Calculated properties

Q: What does scalar-relativistic r²SCAN give for a free pair of neutral neon and xenon atoms (lowest-energy electronic state found)?
A: The E_HOMO at R = 1.1 Å is -4.10 eV, the E_HOMO at R = 1.2 Å is -4.10 eV, the E_HOMO at R = 1.3 Å is -4.12 eV, the E_HOMO at R = 1.4 Å is -4.21 eV, the E_HOMO at R = 1.5 Å is -4.42 eV and the E_HOMO at R = 1.6 Å is -4.77 eV.

Q: What does LC-ωPBE-D3(BJ)/SMD//B3LYP-D4 give for the oxidation of the Si-Si linkage in SiH(OH)2-SiH3 (a molecular model of silicon) in aqueous media with H2O2 as the oxidant (3 extra explicit H2O, [etchant] = 1 M, multistep oxidation pathway) (remark: this method missed its lab check; the change with temperature is unreliable)?
A: The lg(k/s⁻¹) per bond from Eyring theory at 80 °C and c(etchant) = 1 mol/L is -6.6.

Q: What does ωB97M-V//ωB97X-D3(BJ) give for the gas-phase formation of Sc(CH3)Br2 and Al(CH3)2Br from ScBr3 and Al(CH3)3 via ligand exchange (remark: not checked against measurements)?
A: The ΔH_r(T = 298 K) is 40.8 kJ mol⁻¹, the ΔG_rxn (100 °C, 1 bar) is 30.5 kJ mol⁻¹, the ΔG_rxn (200 °C, 1 bar) is 27.4 kJ mol⁻¹, the ΔG_rxn (300 °C, 1 bar) is 24.3 kJ mol⁻¹ and the ΔG_rxn (400 °C, 1 bar) is 21.2 kJ mol⁻¹.

Q: What does DFT (r2SCAN) give for S on N's site at the inversion domain boundary of the type IDB* on (10-10) in GaN (P63mc) (charge +1) (remark: not checked against measurements)?
A: The E_seg at the site nearest the fault plane, negative for binding is 0.036 eV and the segregation energy at the lowest-energy site near the fault (negative = bound) is -0.068 eV.

Q: What does RPBE//r²SCAN+rVV10 give for the reaction O(surface) + Br2(g) → 2 Br(surface) + 1/2 O2(g) on TiO2 (anatase) (101) surface, clean before treatment, with O loss of 2.6 atoms/nm² compensated by 2 Br per lost O (simulation cell with a 1.16 nm² cross-section parallel to the surface) (remark: not checked against measurements)?
A: The coverage-averaged reaction energy, 0 → this coverage is 1.12 eV.

Task: estimate the rev-vdW-DF2 result for a 6-atom Ti cluster on monolayer WSe2 (unreacted with the surface) (remark: the same calculation in r2SCAN+rVV10 missed its lab check; rests on an intact structure that is metastable against reacting with the surface; the flat form isn't level).
Answer: energy of the heaped or upright form less the flat-lying form -1.08 eV

Task: estimate the transition-state theory on optB88-vdW//r²SCAN+rVV10 result for the reaction Ru(tmm)(CO)3 → Ru(tmm)(CO)3* (between the inhibitors; Ru(tmm)(CO)3 = tricarbonyl(trimethylenemethane)ruthenium) at a full inhibitor layer of ethanol (bound by EtOH → C2H5O* + ½ H2; 5.7 per nm²), less one molecule per cell, on clean Ru(0001) (10 Pa gas pressure, 1.57 nm² cell) (remark: not checked against measurements; from a constrained structure, not a true saddle; the inhibitors move aside, over an unknown barrier; the top may be a constrained point on the way into the layer; with estimated vibrations).
Answer: common logarithm of the net per-site reaction rate in s⁻¹ at 150 °C, competition from other reactions ignored -3.7, common logarithm of the net per-site reaction rate in s⁻¹ at 250 °C, competition from other reactions ignored -3.3 and common logarithm of the net per-site reaction rate in s⁻¹ at 350 °C, competition from other reactions ignored -3.3

Task: estimate the ωB97M-V/SMD//B3LYP-D4 with 12 explicit outer waters result for the complexation reaction [Ge(OH)4] + C2H5NO2 → [Ge(C2H4NO2)(OH)3(H2O)] in water (ligand, in any protonation state: glycinate) (remark: not checked against measurements, and ωB97M-V/SMD's mean absolute error on binding constants is 1.8 log units).
Answer: logarithmic equilibrium constant log K at 25 °C 1.1 and ΔG° of reaction at 25 °C -6.1 kJ mol⁻¹

Task: estimate the r²SCAN+rVV10//rev-vdW-DF2 result for the CCHCHCHC* fragmentation step giving CHCHC* + CHC* on an Rh(211) slab (remark: not checked against measurements; the slab's lower magnetic state isn't used).
Answer: reaction energy relative to isolated adsorbed species, without coadsorbate interactions -0.24 eV

Task: estimate the DFT (r2SCAN) result for the MnP-type NiSi(010) / 7 atomic planes of N-terminated rock-salt TiN(111) / bcc W(110) junction (bottom layer first, 4, 15 and 16 surface cells matched in that order, strain at most 4.1%, close-packed rows parallel) (remark: this method missed its lab check; an idealized interface; a lower structure may exist).
Answer: work of adhesion (between the lower NiSi and the TiN) 2.60 J/m² and work of adhesion between the TiN and the upper W 4.81 J m⁻²

Q: What does r²SCAN+rVV10 give for P on S's site beside a vacancy of S in the same plane in free-standing monolayer 2H-MoS2 (remark: such values missed their lab check)?
A: The transition level ε(+1/0) measured from the VBM is -0.24 eV, the transition level ε(+1/0) measured down from the CBM is 2.01 eV, the vacuum-referenced (+1/0) charge transition level is -6.40 eV, the transition level ε(0/-1) measured from the VBM is 0.66 eV, the transition level ε(0/-1) measured down from the CBM is 1.10 eV and the vacuum-referenced (0/-1) charge transition level is -5.50 eV.

Task: estimate the LAK on r²SCAN geometries result for tetragonal SnO2 (P42/mnm) doped with 5.7×10²⁰ cm⁻³ F (1.04% of the O sites) (periodically doped with neutral impurities, r2SCAN cell parameters from before doping, excluding SOC) (remark: the same calculation in HSE06 missed its lab check).
Answer: Fermi level with the valence band maximum set to zero 2.997 eV, blue shift of the absorption edge 0.941 eV, optical effective mass of the conduction electrons 0.352 m_e and plasma energy E_p without background dielectric screening 1.50 eV